DFT results

Crystal & System & Method & Highest harmonic wavenumber [cm-1] \\
\hline
water-solvated [Ca(C$_4$H$_4$O$_6$)(H$_2$O)$_5$] complex & dodecahedral, singlet, ligand bound by 2 alcohol OH and 1 carboxyl O, protonated at coordinated alcohol O ×2; ligand, in any protonation state: L-tartrate & B3LYP-D4/C-PCM with no outer waters & 3852 \\
aqueous [Cu(C2H5O7P2)(OH)(H2O)2]²⁻ & square pyramidal, doublet, ligand bound by 2 phosphoryl O, protonated at alcohol O and phosphoryl O; ligand, in any protonation state: 1-hydroxyethane-1,1-diphosphonate & B3LYP-D4/C-PCM with no outer waters & 3830 \\
[V(H$_2$O)$_6$]²⁺ in aqueous solution & octahedral, S = 3/2 & B3LYP-D4/C-PCM with no outer waters & 3827 \\
[Hf(O$_2$)(OH)$_3$(H$_2$O)$_2$]⁻ dissolved in water & distorted pentagonal bipyramidal, singlet, ligand bound by 2 O; ligand, in any protonation state: peroxide & B3LYP-D4/C-PCM with no outer waters & 3846 \\
aqueous-phase C$_6$H$_6$O$_3$ & singlet, protonated at phenolic O; ligand, in any protonation state: maltolate & B3LYP-D4/C-PCM with no outer waters & 3636 \\
[Bi(NH$_3$)$_2$(OH)(H$_2$O)$_3$]²⁺ in aqueous solution & roughly octahedral, singlet & B3LYP-D4/C-PCM with no outer waters & 3837 \\
C$_6$H$_{10}$N$_3$O$_2$⁺ cation in water & singlet, protonated at amine N and ring N ×2; ligand, in any protonation state: L-histidinate & B3LYP-D4/C-PCM with no outer waters & 3580 \\
[Hf(C$_4$H$_4$O$_6$)(H$_2$O)$_6$]²⁺ in aqueous solution & square antiprismatic, singlet, ligand bound by 1 alcohol O and 1 carboxyl O, protonated at alcohol O and carboxyl O; ligand, in any protonation state: L-tartrate & B3LYP-D4/C-PCM with no outer waters & 3820 \\